First-principles data

At the r2SCAN ΔSCF on r2SCAN+rVV10 geometries level, a Sr atom (bonded to 10 C, and to 2 O of the surface) of intact adsorbed Sr(C5Me5)2 on OH-terminated α-cristobalite SiO₂(101) bearing 4.9 single Si–OH groups per square nanometer (adsorbed at an areal density of 0.61/nm²) (remark: its lab check passed, but had no case like this; its calibration, in a metal, may not carry over; at best metastable, as a reacted form is lower) shows an E_B(Sr 3d5/2) (adsorbate-free surface E_vac = 0, calibrated to one experimental line) of 138.42 eV.
At the rev-vdW-DF2 level, the band of the antisymmetric Rh-C stretch of C bonded to O and three Rh (mixed with the skeletal bend at C bonded to O and three Rh; skeletal bend at Rh bonded to C and 9 Rh; 2 modes per cell) at the reacting site after the step CoCp(CO)2 → Co(C5H5)(CO)* + CO* on pristine Rh(111) slab (1.0 nm² per periodic cell) (remark: not checked against measurements; the product may have lower forms) shows a surface-normal component of the infrared intensity per cell of 0.0 km/mol.
According to RPBE on r2SCAN geometries, nickel diffusing by the vacancy mechanism in tetragonal CNTi₂ in I4₁/amd, tetragonal (ordered alloy, substitutional on the Ti site, paired with a Ti vacancy) (remark: not checked against measurements) has a vacancy–solute binding energy, positive for attraction of 0.12 eV.
According to r2SCAN+rVV10, the reaction Si-O + H2S → Si-SH + H-O of one molecule with one Si-O bond in porous organosilicate glass (SiCOH) with two methyl groups to three Si (modelled as Si27C18O45H54) (at one 1.61 Å bond picked as typical, with the attacked Si bonded to 4 O, and the leaving O to 2 Si at an angle of 149° to the bond, at the transition state) (remark: the glass is a bond-switching model) has a Si–O distance for the scissile bond (attacked to departing atom) of 1.87 Å, a separation between the Si under attack and the incoming molecule's S of 2.57 Å, an internuclear distance r from the transferred H to the S of the attacking molecule of 1.72 Å and a separation between the departing oxygen and the hydrogen being transferred of 1.10 Å.
At the LAK ΔSCF on r2SCAN geometries level, an O atom (neighbours Ga at 1.87 Å (which has 4 O), Ga at 1.88 Å (4 O), In at 2.21 Å (5 O)) in amorphous InGaZnO4 (cooled at 3 K/ps) (defect-free, quenched sample 6) (remark: not checked against measurements; a learned potential made the glass) shows a ΔBE(O 1s) relative to the O mean in the defect-free film of 0.11 eV.
At the r2SCAN meta-GGA level, As on Ge's site next to P on Ge's site in diamond-cubic Ge in Fd-3m (net spin 1 μB at charge +1 and 0 μB at charge 0, in a metastable form at charge 0) (remark: the pair isn't bound at some charges) shows a ΔQ in the one-dimensional configuration coordinate diagram (+1/0) of 2.11 amu^½ Å and a maximum displacement of any atom between the q = +1 and q = 0 geometries of 0.21 Å.
According to ωB97M-V/SMD//B3LYP-D4, the second intermediate in the aqueous cleavage of the Si-Sb bond of Si(OH)3-SbH2 (a cluster model of antimony-doped silicon) by water (3 further explicit waters, in pure water, associative path; at this point: with the bond broken and a new group on the center) has an intrinsic atomic orbital (IAO) charge on the Si center of 1.96 e and an IAO partial charge of the leaving antimony atom of -0.53 e.
At the PBEsol on HSE06 geometries level, Ni(Al) in 2H-AlN (charge 0, spin 3/2, about C3v symmetry, nucleus: Al with 4 N at 1.88 to 1.90 Å, 3.08 Å from the atom with the most spin, mean of 3 alike) (remark: the isotropic part lacks core polarization) shows a ²⁷Al isotropic hyperfine coupling constant of 0.68 MHz and a ²⁷Al dipolar hyperfine coupling b (A_∥ = a_iso + 2b) of 0.68 MHz.
According to HSE06 on r2SCAN+rVV10 geometries, 2H-MoS2 (P63/mmc) with Se on 6.25% of the S sites (2.3×10²¹ cm⁻³) (bulk layered crystal, periodic array of neutral dopants, at the undoped r2SCAN+rVV10 lattice, no spin-orbit coupling) (remark: not checked against measurements) has a dopant-induced VB edge shift (host-core reference) of 0.007 eV, a band-unfolding weight of the VBM state of 100 %, a Se-projected weight of the valence-band edge of 1.5 %, a ΔE_C on doping (host-core aligned) of -0.026 eV, a spectral weight retained by the conduction band edge of 99 % and a Se character of the CBM of 3.5 %.
At the HSE06+D3(BJ) level, V_O near the a-Al₂O₃/1L-MoS₂ interface (2.1 Å deep in the a-Al₂O₃ layer measured from interface 1, bonded to 3 Al) (remark: one site in one model; this method missed its lab check) shows an a_iso (27Al, atom with the most spin, q = +1) of 522.4 MHz.
According to r2SCAN on PBEsol geometries, randomly placed Co atoms on Ti sites in TiSi2 in Fddd (2.9 per 100 lattice sites, or 9% of the Ti sites) has a density of states at the Fermi level of 0.35 states/(eV atom).
At the HSE06 on r2SCAN geometries level, interstitial Ta at the perfect 60° dislocation in Si in Fd-3m (Burgers vector 1/2⟨110⟩, line along ⟨110⟩, glide plane (111), core structure: glide set, with a 5/7 ring and its core atoms paired along the line, one defect per 15.4 Å of line) (remark: the same calculation in r2SCAN missed its lab check) shows a dislocation binding energy for a Fermi level 0.23 eV above the valence band maximum, positive if attractive of 0.77 eV and a dislocation binding energy for a Fermi level 0.73 eV above the valence band maximum, positive if attractive of 0.74 eV.
According to r2SCAN+rVV10, a stack of 6 WS₂ monolayers in AbA BcB AbA CaC AbA BcB order (sites labeled bottom to top, uppercase for anions and lowercase for cations) (remark: not checked against measurements) has a layer-resolved CBM weight (layer 5, numbered bottom to top) of 20 % and a layer-resolved CBM weight (layer 6, numbered bottom to top) of 5 %.
At the ωB97M-V//ωB97X-D3(BJ) level, the gas-phase ion-pair formation e⁻ + CrO2(NMe2)2 → CrO(NMe2)2⁺ + O⁻ + e⁻ (remark: not checked against measurements; the double hybrid and the other functionals disagree; spin-contaminated) shows a 0 K thermochemical threshold energy of 10.16 eV.
According to binary-encounter-Bethe (BEB) theory on G0W0 levels//ωB97X-D3(BJ), gaseous ScCl2(SMe) (name: dichloro(methanethiolato)scandium) (remark: not checked against measurements) has a maximum of the total ionization cross section σ_ion(E) for electron collisions of 17.6 Å² and an E(σ_max) for electron-impact ionization of 67 eV.
At the binary-encounter-Bethe (BEB) theory on G0W0 levels//ωB97X-D3(BJ) level, gaseous SnMe3(SiCl3) (name: trimethyl(trichlorosilyl)tin) (remark: this method missed its lab check) shows a maximum of the total ionization cross section σ_ion(E) for electron collisions of 27.0 Å².
According to PBEsol ΔSCF on r2SCAN+rVV10 geometries, a C atom (bonded to 3 H and C) of intact adsorbed HexSH on amorphous Al2O3 with 7.2 OH per nm² (coverage 0.45 per nm²) (remark: its lab check passed, but had no case like this; one small patch, and a learned potential made the glass; the surface is metastable, as it has a lower form) has an E_B(C 1s) (adsorbate-free surface E_vac = 0, calibrated to one experimental line) of 289.37 eV.
At the r2SCAN meta-GGA level, F on O's site next to Si on Y's site in cubic Y2O3 in Ia-3 (in its lowest form at each charge) (remark: not checked against measurements) shows a (0/-1) charge transition level above the VBM of 4.23 eV, a pressure derivative of the (0/-1) level position above the valence-band maximum of 51 meV/GPa and a d[E_C − ε(0/-1)]/dP of -24 meV/GPa.
According to HSE06 hybrid DFT, interstitial oxygen near the interface between amorphous Al₂O₃ and the underlying amorphous In₃GaZn₂O₈ (in a-Al₂O₃ 1.5 Å from interface 2, bound to 2 O at charge +2, to 2 Al + 1 Ga at charge -2, Fermi energy at the a-In₃GaZn₂O₈ valence-band edge, against the isolated O₂ molecule) (remark: one site in one model; not checked against measurements) has an E_form(q = 0) of 0.99 eV.
According to HSE06 ΔSCF on r2SCAN geometries, an O atom (neighbours Ga at 1.84 Å (which has 5 O), Zn at 1.88 Å (4 O), Zn at 1.94 Å (4 O); 2.76 Å from the defect) at an O vacancy holding one H (charge +1; as H on metal; the missing O was bonded to 1 In, 1 Ga and 1 Zn; nearest metals Zn at 1.9 Å, In at 2.2 Å, In at 3.0 Å, Zn at 3.1 Å and Zn at 3.1 Å) in a-InGaZnO (In:Ga:Zn = 2:1:3) (remark: not checked against measurements; a learned potential made the glass; includes a lasting rearrangement of the glass; without the cell's charged background, about 0.2 eV higher per unit of positive charge) has a ΔBE(O 1s) relative to the O mean in the defect-free film of -0.80 eV.
According to r2SCAN+rVV10, the ligand transfer F* + AlCl(CH3)2 → CH3* + AlFCl(CH3), which hands CH3 to a top In atom (originally bonded to 6 F; already with 1 CH3 in place of as many F) on InF₃(01-12) facet (1.17 nm² slab cell) (remark: not checked against measurements; other bonds change too) has an energy of reaction between the separated reactants and the separated products of -0.05 eV, a reaction energy with products still adsorbed, relative to the separated reactants of -2.27 eV and a product desorption energy of 2.22 eV.
According to HSE06 hybrid DFT, N substituting for O near the a-HfO₂/a-In₃GaZn₂O₈ interface (distance to interface 1 = 0.5 Å, in a-HfO₂, nearest neighbors 2 × Hf, 1 × In, 1 × Zn) (remark: one site in one model; includes a wider rearrangement of the stack; not converged with the cell's size; this method missed its lab check) has an effective electron correlation energy, U_eff, of the defect in charge state +4 of 1.03 eV, an effective electron correlation energy, U_eff, of the defect in charge state +3 of -1.33 eV, an effective electron correlation energy, U_eff, of the defect in charge state +2 of 0.49 eV and an effective electron correlation energy, U_eff, of the defect in charge state +1 of 0.48 eV.
At the harmonic transition-state theory on rev-vdW-DF2 level, the reaction Ru(EtCp)2* → Ru(EtCp)* + (EtCp)* on Ru(10-15) precovered with 5.9 NH per nm² (slab cell with a surface area of 1.69 nm²) (remark: this method missed its lab check on clean surfaces' barriers; the layer rearranges into a higher form than its reference, and a lower one may exist; an adsorbate's ring lies on the surface, and has nearly left its metal; an adsorbed state may be short-lived; the barrier may be too high, as the path starts above the reactants' lowest state; the search may have missed a lower arrangement of the layer; may be too fast, as any rise to the separated fragments isn't counted) shows a log10(k_1/s⁻¹), forward step, T = 200 °C of 7.2, a log10(k_1/s⁻¹), forward step, T = 300 °C of 8.1 and a log10(k_1/s⁻¹), forward step, T = 400 °C of 8.8.
According to r2SCAN meta-GGA, an In atom (bonded to 5 O; 3.12 Å from the defect) at interstitial H (charge -1; as H on metal; nearest metals Ga at 1.6 Å, Ga at 2.1 Å, In at 3.1 Å, Ga at 3.3 Å and Ga at 3.4 Å) in a-InGaZnO (In:Ga:Zn = 1:4:1) (remark: such values missed their lab check, which had only other elements; a learned potential made the glass; usually not the lowest form at this charge; includes a lasting rearrangement of the glass) has an indium-115 quadrupolar coupling C_Q of 116 MHz and an electric-field-gradient (EFG) asymmetry η of 0.56.
According to HSE06 hybrid DFT, a vacancy on a Ge site near the interface of pseudomorphic Ge on (001) Si (5.1 Å on the Ge side of interface 1, site bonded to 4 Ge atoms) (remark: one site in one model) has a total spin moment in charge state 0 of 0.00 Bohr magnetons and a minimum Ge–Ge distance across the vacancy (q = 0) of 2.80 Å.
At the DFT (PBEsol) level, the band of the N-H stretch of hydrogen-bonded NH2 bonded to Hf and Si (the lower in wavenumber of 2 such; one mode per cell) at the reacting site before the step N-HfCl2(NH2)* + NH3 → N-HfCl(NH2)2* + HCl (earlier: HfCl4 binds at N-H and loses Cl as HCl, then NH3 replaces the grafted group's Cl with NH2, releasing HCl) on β-Si₃N₄(0001) (NH₂: 6.0 nm⁻², NH: 6.0 nm⁻²) (1.5 nm² per periodic cell) (remark: not checked against measurements; rough, from few k-points) shows an integrated IR absorption intensity per cell, summed over both in-plane polarisations of 560 km/mol.
According to LAK on r2SCAN geometries, an In atom (bonded to 5 O at 2.07 to 2.39 Å) in amorphous In-Ga oxide (In:Ga = 1:2) (defect-free, quenched sample 4) (remark: such values missed their lab check, which had only other elements; a learned potential made the glass; the sign means little, as η is near 1) has an indium-115 quadrupolar coupling C_Q of 130 MHz.
According to r2SCAN meta-GGA, hexagonal AlCTi₂(11-20) in P6₃/mmc, hexagonal (MAX-phase structure, 12.2 Å slab, relaxed in the 1×1 cell, cut between atomic planes 1.53 Å apart, with Ti, Al and C outermost on both sides, for the outermost Ti atom) (remark: may depend on the slab's thickness; r2SCAN probably overstates the clean faces' magnetism) has an outward relaxation relative to the bulk-terminated position of -0.03 Å, an in-plane shift Δr_∥ from the bulk lattice site of 0.10 Å, a Bader charge of 1.24 e, a shortest Ti-C interatomic distance of 2.002 Å and a magnetic moment on the atom of 0.38 Bohr magnetons.
At the HSE06 + transition-state theory with a kT/h prefactor level, a Si₂Ge≡Si• centre near the HfO₂/SiO₂/Si₀.₅Ge₀.₅(001) interface, Si₀.₅Ge₀.₅ pseudomorphically strained to Si (0.5 Å into the Si0.5Ge0.5 from interface 1, the upper (001) face of Si0.5Ge0.5 against SiO2, total charge +1, reaction: Si-H → bare Si + H in a nearby bond) (remark: one path at one site in one model; a carrier stays in the bands, so the reacting atoms have another charge; this method missed its lab check) shows a log10 of the zero-point-energy-corrected forward reaction frequency in Hz (s⁻¹) at 125 °C of -18.4 and a log10 of the zero-point-energy-corrected forward reaction frequency in Hz (s⁻¹) at 400 °C of -5.4.
At the optB88-vdW//rev-vdW-DF2 level, AlCpI adsorbed on Al/Cu-terminated θ-CuAl2(101) (remark: the same calculation in rev-vdW-DF2 missed its lab check; some starts fell apart, so it may be short-lived) shows a formation energy referenced to solid Al and gas-phase CH₄, HI and H₂ of 3.49 eV.
According to optB88-vdW//rev-vdW-DF2, atomic I adsorbed on Co/Si-terminated CoSi(100) precovered with 6.0 I per nm² (slab cell with a surface area of 1.17 nm²) (remark: the same calculation in rev-vdW-DF2 missed its lab check on clean surfaces) has an energy of adsorption (negative = exothermic) of -1.39 eV and an adsorption energy difference from the bare surface (positive if weaker) of 1.30 eV.
At the r2SCAN ΔSCF on r2SCAN+rVV10 geometries level, a surface O atom (bonded to 2 Ga, and to Ga of the adsorbate; 0.4 Å above the adsorbate-free surface's top heavy atom) beside reacted GaEt3 (split into C4H10Ga (on O) and C2H5 (on Ga)) on clean (010) surface of β-Ga₂O₃ (adsorbed at an areal density of 0.73/nm²) (remark: its lab check passed, but had no case like this; the surface is metastable, as it has a lower form; other products may be lower) shows an E_B(O 1s) (adsorbate-free surface E_vac = 0, calibrated to one experimental line) of 537.19 eV, an O 1s chemical shift referenced to the substrate's own O 1s line of 0.85 eV, an initial-state contribution to the O 1s core-level shift relative to the substrate peak of 0.96 eV and an O 1s XPS shift due to final-state effects, measured from the substrate's own peak of -0.11 eV.